Calculated properties

Compound; Space group; Theory; N(EF) including spin-orbit coupling [per eV per atom]
MnAg4Au4; I4/mmm; r2SCAN meta-GGA; 0.31